Relaxed structures from a DFT study of Ca on Al's site at the threading screw (c-type) dislocation in AlN (P63mc)

They can include metastable forms and reference structures, such as a clean host or a free molecule. Learned potentials proposed many of the starting structures, and made any amorphous part.

The defect in the dipole's cell (Al335CaN336, charge -1), relaxed in r2SCAN:
672
Lattice="17.0646 -18.8737 2.4891 20.2065 18.8737 -2.4891 0 0 9.9566" pbc="T T T"
N 26.645 11.684 -1.414
N 17.383 11.667 -1.335
N 15.854 14.324 -1.334
N 20.461 11.692 -1.207
N 23.553 11.696 -1.234
N 18.914 14.404 -1.106
N 22.009 14.404 -1.051
Al 14.233 9.883 -1.025
Al 26.671 9.88 -0.869
Al 15.801 7.219 -0.823
Al 17.353 9.882 -0.768
Al 15.801 12.542 -0.838
N 20.454 17.11 -0.802
Al 25.112 7.195 -0.741
Al 20.452 9.888 -0.654
Al 23.559 9.891 -0.688
Al 25.118 12.578 -0.673
Al 17.346 4.502 -0.554
Al 18.9 7.189 -0.646
Al 22.006 7.191 -0.619
Al 18.899 12.587 -0.628
Al 22.006 12.586 -0.574
Al 20.452 4.496 -0.463
Al 23.568 4.493 -0.517
Al 17.338 15.281 -0.531
Al 20.451 15.28 -0.395
Al 18.903 1.808 -0.228
Al 22.018 1.806 -0.219
N 4.915 4.506 -0.107
N 31.248 1.907 0.021
Al 1.799 0.884 0.088
Al 4.896 0.882 0.091
Al 35.956 0.883 0.129
N 7.979 4.612 0.097
Al 14.118 -0.922 0.203
Al 32.774 0.935 0.25
N 9.333 2.072 0.176
N 32.859 4.545 0.232
N 27.935 -2.113 0.302
Al 26.566 -0.919 0.299
Al 7.938 0.925 0.253
N 9.597 7.202 0.402
Al 15.77 -3.578 0.498
Al 25.094 -3.595 0.522
Al 6.453 3.594 0.482
N 11.156 9.884 0.542
N 11.068 -4.5 0.606
N 11.157 4.5 0.589
N 29.796 -4.53 0.663
Al 29.672 -1.424 0.715
Al 11.062 1.498 0.676
N 29.722 4.508 0.691
Al 12.667 -3.527 0.829
Al 7.978 6.347 0.808
N 12.709 7.198 0.76
Al 26.603 -6.354 0.89
Al 31.33 3.542 0.911
Al 9.446 3.77 0.884
N 28.19 7.192 0.888
N 14.261 9.888 0.876
Al 28.092 -3.8 0.965
N 12.87 1.959 1.041
N 26.634 9.878 1.031
N 7.979 -4.486 1.06
N 31.49 -1.933 1.071
N 26.612 4.489 1.131
N 14.279 4.55 1.098
N 15.816 7.205 1.077
N 17.365 9.89 1.131
N 15.818 12.579 1.058
Al 11.132 -6.284 1.184
N 9.562 -1.738 1.226
Al 11.117 6.301 1.167
N 25.08 7.19 1.156
N 20.451 9.894 1.247
N 23.541 9.897 1.212
N 25.093 12.596 1.23
Al 9.574 -8.991 1.325
Al 29.749 -6.308 1.268
N 4.903 -4.476 1.348
N 28.217 1.72 1.273
N 17.343 4.471 1.346
Al 29.782 6.275 1.291
N 18.9 7.179 1.254
N 21.992 7.185 1.283
Al 12.673 8.994 1.316
N 18.909 12.604 1.272
N 22 12.602 1.325
N 20.438 4.472 1.438
N 23.535 4.478 1.385
N 17.363 15.312 1.367
Al 9.565 -3.619 1.515
N 6.43 -1.775 1.53
Al 28.222 8.978 1.472
Al 14.228 11.682 1.468
N 20.456 15.305 1.504
Al 8.017 -6.301 1.556
Al 31.339 -3.651 1.585
N 34.41 -1.745 1.607
N 15.765 1.747 1.583
N 25.059 1.779 1.569
Al 28.207 3.587 1.551
Al 12.702 3.679 1.56
Al 14.235 6.341 1.576
Al 26.662 6.293 1.643
Al 15.789 9.002 1.62
N 3.351 -1.769 1.668
N 18.875 1.768 1.673
N 21.979 1.77 1.681
Al 25.105 8.983 1.722
Al 26.653 11.65 1.669
Al 17.346 11.68 1.745
Al 15.793 14.357 1.73
Al 17.334 6.294 1.814
Al 18.895 8.985 1.8
Al 22 8.989 1.836
Al 23.554 11.684 1.844
Al 6.468 -3.61 1.919
Al 15.77 3.605 1.917
Al 20.444 6.291 1.914
Al 23.552 6.293 1.864
Al 20.447 11.687 1.87
N 17.298 -0.93 1.994
N 20.416 -0.924 1.983
N 23.51 -0.934 2.011
N 1.799 0.926 1.989
N 4.901 0.93 1.997
N 35.95 0.937 2.027
Al 25.105 3.608 1.964
Al 18.888 14.385 1.971
Al 22.001 14.38 2.026
Al 3.356 -3.6 2.076
N 14.093 -0.977 2.123
N 7.945 0.94 2.118
Al 18.882 3.599 2.077
Al 21.993 3.599 2.092
Al 7.881 -0.887 2.227
N 26.536 -0.94 2.16
Al 32.775 -0.928 2.202
Al 10.67 -0.718 2.207
Al 14.134 0.946 2.191
Al 26.532 0.89 2.248
N 32.752 0.992 2.179
N 18.872 -14.373 2.332
N 18.871 -3.61 2.263
N 21.984 -3.615 2.279
Al 4.891 -0.912 2.337
Al 29.301 0.747 2.332
Al 17.314 0.91 2.339
Al 20.445 17.072 2.274
N 15.754 -14.365 2.426
N 20.43 -6.295 2.442
N 15.752 -3.617 2.394
N 25.098 -3.631 2.428
Al 1.796 -0.908 2.374
Al 35.951 -0.906 2.363
Al 20.428 0.91 2.37
Al 23.527 0.908 2.356
N 10.973 0.999 2.438
N 6.473 3.62 2.388
N 17.321 -11.682 2.517
N 20.429 -11.678 2.486
N 18.877 -8.987 2.523
N 17.321 -6.295 2.496
N 23.544 -6.308 2.536
N 29.561 -0.968 2.473
N 23.523 -11.65 2.606
N 15.773 -8.992 2.637
N 21.981 -8.98 2.555
N 14.214 -11.658 2.7
N 25.098 -9.003 2.735
N 14.21 -6.335 2.696
N 12.638 -3.68 2.734
Al 15.74 -1.767 2.732
Al 18.866 -1.78 2.668
Al 21.969 -1.783 2.683
Al 3.35 1.781 2.675
N 9.551 3.695 2.743
N 8.024 6.324 2.708
N 26.646 -6.339 2.788
N 28.191 -3.726 2.815
Al 25.04 -1.79 2.801
Al 6.432 1.784 2.776
Al 34.385 1.769 2.784
N 31.291 3.689 2.818
Al 17.318 -15.294 2.875
Al 20.42 -15.296 2.856
N 12.645 -8.986 2.892
Al 20.429 -4.478 2.916
Al 14.217 -15.292 3.049
Al 18.878 -12.597 3.035
N 11.079 -11.67 3.003
Al 17.329 -4.476 2.971
Al 23.531 -4.487 2.999
Al 9.49 1.85 3.048
Al 4.906 4.484 2.969
Al 15.778 -12.592 3.139
Al 21.97 -12.589 3.081
Al 17.336 -9.895 3.148
Al 20.428 -9.887 3.11
Al 18.883 -7.182 3.074
Al 21.976 -7.178 3.1
N 11.085 -6.3 3.086
Al 28.113 -1.86 3.077
N 11.158 6.275 3.068
Al 23.514 -9.873 3.225
N 9.535 -8.987 3.224
Al 15.794 -7.199 3.199
N 29.786 -6.293 3.168
Al 14.243 -4.536 3.181
Al 7.975 4.522 3.229
N 29.735 6.296 3.199
N 12.709 8.968 3.216
Al 14.236 -9.881 3.332
Al 25.069 -7.203 3.279
Al 26.604 -4.53 3.29
Al 12.726 -1.958 3.321
Al 32.897 4.542 3.254
Al 12.68 -12.567 3.387
N 9.424 -3.724 3.385
Al 31.371 1.963 3.41
N 28.059 3.714 3.441
N 28.192 8.99 3.373
N 14.266 11.668 3.365
Al 26.634 -9.879 3.474
Al 12.68 -7.2 3.483
N 7.957 -6.329 3.456
N 31.345 -3.566 3.495
N 12.668 3.522 3.458
N 14.249 6.27 3.47
N 26.604 6.334 3.543
Al 9.565 7.192 3.473
N 15.81 8.973 3.518
Al 11.123 -9.895 3.63
Al 28.19 -7.19 3.581
N 25.08 8.999 3.621
Al 11.125 9.888 3.622
N 17.375 11.668 3.64
N 26.636 11.671 3.571
N 15.853 14.346 3.613
Al 11.101 -4.513 3.671
Al 11.072 4.496 3.687
Al 29.738 4.488 3.745
N 17.347 6.267 3.713
N 18.908 8.972 3.699
N 21.996 8.986 3.737
N 23.549 11.701 3.744
Al 9.567 -7.209 3.843
Al 29.725 -4.496 3.752
N 6.429 -3.576 3.828
N 10.962 -1.373 3.803
N 15.784 3.561 3.808
N 20.443 6.273 3.814
N 23.531 6.282 3.766
Al 12.663 7.19 3.849
N 20.458 11.692 3.771
N 25.061 3.579 3.874
N 18.915 14.399 3.871
N 22.011 14.406 3.928
N 3.342 -3.572 3.975
N 29.605 1.383 3.964
N 18.882 3.572 3.975
N 21.975 3.574 3.991
Al 28.215 7.197 3.955
Al 14.227 9.883 3.955
N 7.903 -0.869 4.074
N 32.859 -0.836 4.114
N 14.123 0.865 4.105
N 26.512 0.854 4.106
Al 26.662 9.875 4.113
Al 15.797 12.559 4.132
Al 7.967 -4.596 4.176
Al 9.286 -2.056 4.209
N 4.882 -0.877 4.237
N 17.304 0.876 4.232
Al 14.197 4.487 4.152
Al 26.607 4.586 4.237
Al 15.776 7.19 4.154
Al 25.088 7.219 4.237
Al 17.343 9.877 4.208
N 20.467 17.11 4.175
N 1.799 -0.877 4.273
N 35.972 -0.867 4.258
N 20.416 0.88 4.269
N 23.5 0.875 4.256
Al 12.458 1.765 4.262
Al 27.897 2.036 4.274
Al 18.885 7.186 4.33
Al 20.446 9.889 4.324
Al 23.551 9.898 4.291
Al 25.117 12.582 4.306
Al 4.9 -4.503 4.427
Al 31.369 -1.882 4.371
Al 17.313 4.493 4.421
Al 21.992 7.195 4.361
Al 18.896 12.583 4.351
Al 22.004 12.589 4.404
Al 17.342 15.277 4.448
Al 20.431 4.497 4.514
Al 23.534 4.504 4.463
N 15.803 -1.823 4.628
N 18.887 -1.811 4.567
N 21.988 -1.813 4.584
N 3.383 1.81 4.575
Al 15.706 1.802 4.602
Al 20.453 15.28 4.582
Al 6.43 -1.81 4.667
N 25.086 -1.828 4.701
Al 34.387 -1.792 4.657
N 6.518 1.807 4.678
Al 18.859 1.807 4.742
Al 25.052 1.809 4.7
N 34.461 1.843 4.68
N 17.317 -15.258 4.775
N 20.428 -15.262 4.756
N 20.439 -4.499 4.816
Al 3.345 -1.807 4.753
Al 21.97 1.808 4.763
N 14.203 -15.249 4.943
N 18.88 -12.577 4.935
N 17.332 -4.504 4.87
N 23.554 -4.51 4.903
N 28.198 -1.898 4.928
N 9.699 1.854 4.905
N 4.941 4.498 4.871
N 15.766 -12.569 5.039
N 21.987 -12.572 4.982
N 17.332 -9.892 5.048
N 20.437 -9.884 5.011
N 18.885 -7.193 4.975
N 21.994 -7.19 5.001
N 23.541 -9.88 5.124
N 15.791 -7.222 5.097
N 14.267 -4.613 5.077
Al 17.346 -0.881 5.067
Al 20.437 -0.883 5.062
Al 23.534 -0.879 5.103
Al 1.82 0.885 5.066
Al 4.934 0.88 5.08
Al 35.998 0.889 5.102
N 8.058 4.512 5.119
N 32.944 4.653 5.147
Al 17.307 -17.091 5.177
N 14.215 -9.868 5.23
N 25.103 -7.214 5.176
N 26.658 -4.545 5.179
N 12.912 -2.074 5.154
Al 14.305 -0.926 5.23
Al 26.668 -0.925 5.185
Al 8.128 0.92 5.182
N 31.584 2.135 5.237
N 12.657 -12.524 5.277
Al 18.89 -3.577 5.342
Al 32.96 0.961 5.307
Al 18.875 -14.395 5.41
N 26.668 -9.893 5.373
N 12.65 -7.203 5.386
Al 21.991 -3.58 5.356
N 9.611 7.191 5.371
Al 15.775 -14.393 5.505
N 11.092 -9.887 5.532
N 28.233 -7.21 5.479
Al 20.437 -6.276 5.521
Al 15.793 -3.594 5.46
Al 25.088 -3.587 5.517
Al 6.478 3.578 5.477
N 11.157 9.877 5.521
Al 17.336 -11.695 5.595
Al 20.428 -11.688 5.564
Al 18.886 -8.984 5.6
Al 21.978 -8.977 5.636
Al 17.344 -6.283 5.571
Al 23.537 -6.282 5.619
N 11.089 -4.501 5.571
N 29.799 -4.508 5.644
N 11.178 4.498 5.581
Al 23.513 -11.673 5.694
Al 15.801 -8.998 5.717
N 9.539 -7.199 5.744
Al 11.183 -1.5 5.654
N 29.731 4.456 5.662
N 12.705 7.186 5.746
Al 14.24 -11.668 5.771
Al 25.08 -8.992 5.814
Al 14.27 -6.347 5.79
Al 28.171 -3.557 5.845
Al 29.81 1.814 5.832
Al 9.579 3.526 5.805
Al 8.019 6.292 5.779
Al 26.635 -6.307 5.861
Al 12.8 -3.771 5.864
N 28.188 7.203 5.857
N 14.262 9.877 5.853
Al 12.679 -8.995 5.97
N 9.374 -1.961 6.021
Al 31.503 3.819 5.965
N 14.266 4.483 6.035
N 15.809 7.185 6.049
N 26.645 9.9 6.013
N 15.842 12.548 6.032
Al 11.124 -11.685 6.089
Al 11.13 -6.302 6.15
N 7.966 -4.551 6.08
N 27.902 2.001 6.074
N 26.574 4.581 6.143
N 25.068 7.223 6.137
N 17.368 9.874 6.107
Al 29.739 -6.282 6.248
N 31.449 -1.834 6.213
N 12.682 1.736 6.202
Al 11.115 6.282 6.158
N 18.901 7.176 6.231
N 20.453 9.893 6.226
N 23.541 9.91 6.191
N 25.105 12.608 6.205
Al 9.574 -8.995 6.301
N 4.902 -4.469 6.327
N 17.341 4.474 6.324
Al 29.776 6.282 6.257
N 21.99 7.189 6.261
Al 12.676 8.985 6.294
N 18.918 12.596 6.252
N 22.007 12.606 6.304
N 20.439 4.473 6.416
N 23.526 4.482 6.362
Al 14.239 11.671 6.436
N 17.385 15.298 6.354
Al 9.543 -3.68 6.542
N 15.813 1.774 6.506
Al 12.68 3.617 6.49
Al 14.23 6.298 6.529
Al 28.23 8.991 6.451
N 20.471 15.304 6.481
Al 8.011 -6.342 6.558
Al 31.334 -3.633 6.564
N 34.45 -1.76 6.555
N 6.479 -1.747 6.563
Ca 29.523 -0.748 6.589
N 18.89 1.77 6.644
N 25.069 1.76 6.596
Al 26.645 6.355 6.647
Al 15.788 8.987 6.592
Al 26.677 11.685 6.648
N 3.368 -1.765 6.654
N 21.986 1.769 6.665
Al 28.122 3.7 6.653
Al 25.105 9.009 6.705
Al 17.358 11.661 6.721
Al 15.833 14.313 6.721
Al 17.335 6.294 6.792
Al 23.551 6.3 6.843
Al 18.899 8.98 6.778
Al 22.003 8.992 6.815
Al 20.455 11.685 6.849
Al 23.563 11.694 6.822
Al 6.474 -3.605 6.898
Al 15.776 3.609 6.894
Al 25.096 3.612 6.945
Al 20.446 6.291 6.893
Al 18.906 14.378 6.948
N 17.344 -0.93 6.973
N 20.446 -0.924 6.963
N 23.564 -0.93 6.999
N 1.824 0.927 6.967
N 4.945 0.931 6.975
N 35.991 0.939 7.004
Al 22.015 14.382 7.005
N 17.337 -17.055 7.076
Al 3.36 -3.597 7.058
N 26.773 -0.951 7.115
N 14.3 -0.941 7.095
N 8.152 0.976 7.102
Al 18.886 3.601 7.052
Al 21.995 3.6 7.074
N 18.887 -3.61 7.243
Al 8.11 -0.946 7.171
Al 32.895 -0.904 7.213
Al 11.572 0.718 7.183
Al 14.362 0.886 7.204
N 32.928 0.948 7.154
Al 26.692 0.957 7.225
N 18.889 -14.372 7.311
N 22 -3.614 7.256
Al 4.929 -0.909 7.32
Al 35.971 -0.904 7.344
Al 17.351 0.912 7.314
Al 23.548 0.91 7.349
Al 20.465 17.071 7.253
N 15.784 -14.353 7.404
N 20.44 -6.297 7.421
N 15.776 -3.619 7.366
N 25.12 -3.617 7.412
N 11.273 -0.999 7.415
Al 1.811 -0.907 7.354
Al 20.443 0.91 7.351
N 6.495 3.616 7.372
N 17.334 -11.676 7.495
N 20.442 -11.682 7.466
N 18.885 -8.987 7.501
N 21.993 -8.987 7.535
N 17.332 -6.297 7.472
N 23.553 -6.301 7.519
N 23.548 -11.68 7.59
N 15.784 -8.981 7.616
N 29.784 1.29 7.601
Al 3.375 1.781 7.65
N 14.239 -11.624 7.669
N 25.105 -9.007 7.711
N 14.226 -6.322 7.69
N 12.695 -3.695 7.723
Al 18.896 -1.78 7.65
Al 22.004 -1.783 7.66
Al 25.149 -1.759 7.74
Al 6.504 1.766 7.712
N 9.608 3.677 7.711
N 8.037 6.333 7.671
Al 20.438 -15.297 7.834
N 26.661 -6.344 7.751
N 28.234 -3.679 7.767
Al 15.813 -1.784 7.753
Al 34.442 1.782 7.799
N 31.381 3.755 7.814
Al 17.338 -15.291 7.855
N 12.648 -8.979 7.871
Al 17.344 -4.481 7.946
Al 20.443 -4.478 7.895
Al 14.248 -15.268 8.008
Al 18.888 -12.596 8.014
N 11.089 -11.668 7.993
Al 23.547 -4.476 7.983
Al 12.755 -1.85 8.026
Al 4.918 4.477 7.95
Al 15.792 -12.58 8.114
Al 21.983 -12.597 8.063
Al 17.344 -9.891 8.128
Al 20.435 -9.889 8.089
Al 18.891 -7.183 8.053
Al 21.986 -7.18 8.079
N 11.089 -6.276 8.051
Al 31.379 1.873 8.127
N 11.162 6.296 8.059
Al 23.527 -9.89 8.201
N 9.539 -8.969 8.202
Al 15.806 -7.193 8.186
Al 25.079 -7.205 8.25
N 29.784 -6.308 8.15
Al 14.272 -4.52 8.209
Al 26.632 -4.537 8.22
Al 8.003 4.535 8.158
N 29.743 6.294 8.152
N 12.714 8.978 8.194
Al 14.248 -9.859 8.312
Al 9.518 1.956 8.299
Al 32.946 4.548 8.302
N 14.274 11.661 8.337
Al 12.728 -12.506 8.376
N 31.432 -3.703 8.435
N 9.576 -3.523 8.439
N 12.822 3.721 8.36
N 14.29 6.325 8.43
N 28.197 8.983 8.351
Al 26.636 -9.892 8.45
Al 12.683 -7.189 8.457
N 7.998 -6.271 8.453
Al 28.202 -2 8.476
N 28.198 3.587 8.524
N 26.638 6.295 8.54
Al 9.567 7.194 8.457
N 15.824 8.988 8.493
Al 11.125 -9.883 8.612
Al 28.192 -7.198 8.563
Al 11.145 4.51 8.647
N 25.092 8.989 8.602
Al 11.124 9.88 8.6
Al 11.173 -4.496 8.669
Al 29.782 -4.512 8.722
Al 29.824 4.5 8.75
N 17.362 6.275 8.694
N 23.545 6.275 8.742
N 18.916 8.972 8.679
N 22.003 8.983 8.715
Al 9.584 -7.19 8.834
N 6.46 -3.562 8.789
N 29.844 -1.246 8.819
N 11.282 1.371 8.781
N 15.817 3.574 8.804
N 25.095 3.571 8.835
N 20.454 6.272 8.793
Al 12.68 7.203 8.816
Al 28.233 7.187 8.945
N 3.361 -3.571 8.956
N 18.906 3.572 8.952
N 21.999 3.573 8.972
Al 8.047 -4.488 9.134
N 8.119 -0.865 9.086
N 32.962 -0.856 9.081
N 14.342 0.868 9.051
N 26.762 0.877 9.131
Al 28.556 1.72 9.134
Al 31.486 -1.949 9.167
Al 9.782 -1.767 9.245
N 4.937 -0.876 9.213
N 35.997 -0.872 9.242
N 17.365 0.877 9.213
N 20.454 0.88 9.249
N 23.571 0.879 9.24
Al 12.959 2.054 9.186
Al 26.681 4.497 9.207
Al 14.279 4.592 9.151
N 1.82 -0.878 9.252
Al 4.93 -4.491 9.402
N 18.865 -1.808 9.55
N 3.353 1.811 9.549
Al 6.535 -1.802 9.583
N 21.978 -1.813 9.557
N 25.07 -1.827 9.635
N 6.44 1.823 9.607
Al 15.815 1.809 9.643
Al 25.188 1.803 9.622
N 20.442 -15.262 9.733
Al 3.379 -1.805 9.723
N 15.728 -1.807 9.655
Al 34.421 -1.798 9.66
N 34.388 1.822 9.701
N 17.333 -15.256 9.755
N 17.309 -4.495 9.849
N 20.43 -4.497 9.795
N 14.226 -15.243 9.911
N 18.884 -12.574 9.913
N 23.546 -4.509 9.883
N 12.547 -1.855 9.884
N 15.774 -12.561 10.015
N 21.991 -12.578 9.962
N 17.327 -9.881 10.028
N 20.434 -9.883 9.989
N 18.876 -7.187 9.954
N 21.987 -7.19 9.978
Al 20.428 -0.883 10.039
N 23.536 -9.886 10.098
N 15.768 -7.189 10.082
N 25.085 -7.238 10.148
N 26.613 -4.633 10.115
N 14.19 -4.512 10.099
Al 17.312 -0.879 10.056
Al 23.527 -0.884 10.063
Al 17.33 -17.089 10.159
N 14.216 -9.857 10.21
N 12.683 -12.52 10.272
Al 18.878 -3.575 10.32
Al 21.985 -3.578 10.335
Al 18.885 -14.393 10.389
N 26.665 -9.894 10.352
N 12.638 -7.191 10.354
Al 15.788 -14.386 10.48
Al 20.431 -11.688 10.543
N 11.094 -9.879 10.508
N 28.225 -7.218 10.466
Al 20.431 -6.274 10.498
Al 17.339 -11.687 10.574
Al 18.884 -8.98 10.579
Al 21.976 -8.977 10.611
Al 17.334 -6.273 10.553
Al 23.531 -6.285 10.592
Al 23.518 -11.677 10.663
Al 15.793 -8.977 10.698
N 9.542 -7.191 10.73
Al 14.255 -11.656 10.761
Al 25.071 -9.006 10.791
Al 14.23 -6.291 10.761
Al 12.679 -8.982 10.948
Al 11.13 -11.68 11.059
N 17.308 -17.06 12.06
